DFT results

Cs2NaCeCl6 (space group Fm-3m), Rb substituting for Cs, 1 in 8 by r²SCAN0 => calculated HOMO-LUMO gap 5.987 eV, M_tot per cell 4 μB, maximum atom-resolved spin moment 0.984 μB
PbSnS2 (space group C2/m), neutral Pb-on-S antisite (site 4 of 4), 48-atom cell by hybrid DFT (HSE06) (remark: doubtful: the cells may differ in a second way, such as a distortion that only some of them made, so their differences needn't come from the stated change) => calculated HOMO-LUMO gap 0.000 eV
K4CdBi2 (space group R-3m), neutral Cd vacancy, 28-atom cell by B1WC => calculated HOMO-LUMO gap 0.661 eV, M_tot per cell 0.002 μB, maximum atom-resolved spin moment 0.000 μB
SnSi2 (space group Pm) by DFT (PBEsol) => calculated HOMO-LUMO gap 0.156 eV, calculated largest gap near EF 0.232 eV
Cd₄Zn₃Se₂Te₅ (space group No. 160), neutral Cd vacancy defect (next to 1 Se and 3 Te), calculated in a cell of 42 atoms by DFT (r2SCAN) => calculated HOMO-LUMO gap 0.000 eV
Rb₂TeO₂F₄ (space group No. 87), neutral F vacancy defect, calculated in a cell of 36 atoms by DFT (PBEsol) => calculated HOMO-LUMO gap 0.870 eV
AgAlSnSe₄ (space group No. 74), Si substitutional on Al, site fraction 1/4 by DFT (r2SCAN) => calculated HOMO-LUMO gap 0.000 eV
Ti₃Al (trititanium aluminide) (space group No. 194), Sc substitutional on Ti, site fraction 1/18 by DFT (PBEsol) => calculated HOMO-LUMO gap 0.000 eV
Ca₅VO₆ (space group No. 12), neutral Ca vacancy defect (site 1 of 3), calculated in a cell of 36 atoms by hybrid DFT (HSE06) (remark: not the ground state) => calculated HOMO-LUMO gap 0.038 eV, M_tot per cell 7 μB, maximum atom-resolved spin moment 2.054 μB
CaMo6Te6 (space group P-6) by revTPSS => calculated HOMO-LUMO gap 0.000 eV
CaSb₁₅Te₁₂ (space group No. 160) by r²SCAN+rVV10 => calculated HOMO-LUMO gap 0.000 eV
In6AlP5Sb2 (space group P1), neutral P interstitial, 28-atom cell by DFT (PBEsol) => calculated HOMO-LUMO gap 0.000 eV